DFT results

Formula  Symmetry  System  Theory  Remark  Result
m-zirconium oxide  -  Ge_i migration, path: the lowest for long-range travel within one plane, charge +4  DFT (r2SCAN)  not checked against measurements  activation barrier for hopping 2.61 eV
diffusion of the interstitial H along the (011) twin boundary in MnP-type NiSi  -  -  DFT (r2SCAN)  not checked against measurements  migration barrier along [100] 0.46 eV; migration barrier along [01-1] 0.46 eV; lowest activation energy for migration along the boundary minus that in the bulk 0.19 eV; migration barrier in the easiest direction minus the bulk's, plus the segregation energy 0.07 eV
copper (Cu)  No. 225  Si diffusion by exchange with a vacancy, on Cu's site, paired with a vacancy of Cu  PBEsol on r²SCAN geometries  not checked against measurements  migration energy for three-dimensional diffusion 0.71 eV; highest saddle-point energy for solute jumps, relative to the most stable solute–vacancy pair 0.70 eV; solute–vacancy binding energy (positive = attractive) 0.15 eV
titanium mononitride (TiN)  No. 225  Ni_i migration  optB86b-vdW on r²SCAN geometries  not checked against measurements  migration energy for three-dimensional diffusion 1.19 eV; solution energy at the highest saddle point, relative to bulk Ni 7.22 eV
TiC  Fm-3m  Si migration by the vacancy mechanism, on Ti's site, paired with a vacancy of Ti  PBEsol on r²SCAN geometries  not checked against measurements; an upper bound; a lower path may be missing; activation energies built on it missed their lab check  migration energy for three-dimensional diffusion 4.97 eV; highest saddle-point energy for solute jumps, relative to the most stable solute–vacancy pair 4.02 eV
aluminium nitride (AlN)  -  H_i migration, path: the lowest for long-range travel within one plane, charge +1  hybrid DFT (HSE06)  not checked against measurements  activation barrier for hopping 0.91 eV
Ta4N3  No. 139  W_i migration, an ordered alloy  RPBE on r²SCAN geometries  not checked against measurements  in-plane migration barrier, (001) plane 2.24 eV; migration energy for three-dimensional diffusion 2.46 eV; solution energy at the highest saddle point, relative to bulk W 10.97 eV
fluorite-type cobalt disilicide  No. 225  vacancy-assisted diffusion of substitutional Re on Co sites, path: the lowest for long-range travel  RPBE  not checked against measurements  activation barrier for hopping 2.14 eV; activation volume for migration (positive when the barrier increases with pressure) 4.4 Å^3; lowest slope of migration energy vs. tensile biaxial strain in the (001) plane among hop orientations -136 meV/%; biaxial strain sensitivity of the activation energy for migration, (001) plane, tension positive, signed maximum over orientations 57 meV/%; lower limit over orientations of the slope of hopping barrier versus tensile strain, uniaxial loading along [100] -67 meV/%; (∂E_m/∂ε)_max over orientations, uniaxial stress along [100], tension positive 51 meV/%
hexagonal close-packed titanium  -  B_i migration, path: the lowest for long-range travel within one plane  DFT (r2SCAN)  -  activation barrier for hopping 1.24 eV
diffusion of the Sc self-interstitial in bulk Al3Sc  -  -  RPBE+D4  the same calculation in r2SCAN missed its lab check; the defect's lowest form includes an antisite, and might come apart; a path might leave an antisite behind  barrier to migration 0.80 eV
tantalum heminitride (Ta2N)  No. 162  Cu diffusion by exchange with a vacancy, on Ta's site, paired with a vacancy of Ta  RPBE on r²SCAN geometries  not checked against measurements; activation energies built on it missed their lab check  in-plane migration barrier, (001) plane 3.16 eV; E_m (3D), upper bound 3.31 eV; highest saddle-point energy for solute jumps, relative to the most stable solute–vacancy pair 2.99 eV
diffusion of the Al vacancy along the Σ5 (310)[001] symmetric tilt grain boundary in CsCl-type NiAl  -  -  DFT (PBEsol)  not checked against measurements  migration barrier along [001] 1.15 eV; migration barrier along [1-30] 2.64 eV; lowest activation energy for migration along the boundary minus that in the bulk -0.76 eV; migration barrier in the easiest direction minus the bulk's, plus the segregation energy -1.55 eV
C54 titanium disilicide  -  N_i migration, path: the lowest for long-range travel along one line  DFT (r2SCAN)  not checked against measurements  activation barrier for hopping 0.92 eV
3C-SiC  F-43m  Na migration by the interstitial mechanism, path: the lowest for long-range travel, charge +1  DFT (r2SCAN)  not checked against measurements  activation barrier for hopping 1.95 eV; activation volume for migration (positive when the barrier increases with pressure) 1.0 Å^3; dE_m/dε for in-plane biaxial strain, (001) plane (ε > 0 in tension) -18 meV/%; lower limit over orientations of the slope of hopping barrier versus tensile strain, uniaxial loading along [110] -88 meV/%; (∂E_m/∂ε)_max over orientations, uniaxial stress along [110], tension positive 69 meV/%
metallic rhodium (Rh)  No. 225  Ti diffusion by exchange with a vacancy, on Rh's site, paired with a vacancy of Rh  optB86b-vdW on r²SCAN geometries  not checked against measurements  migration energy for three-dimensional diffusion 1.83 eV; highest saddle-point energy for solute jumps, relative to the most stable solute–vacancy pair 1.08 eV; solute–vacancy binding energy (positive = attractive) -0.03 eV
RuTi  No. 221  W diffusion by exchange with a vacancy, on Ti's site, paired with a vacancy of Ti  RPBE on r²SCAN geometries  not checked against measurements; activation energies built on it missed their lab check  migration energy for three-dimensional diffusion 3.49 eV; highest saddle-point energy for solute jumps, relative to the most stable solute–vacancy pair 3.49 eV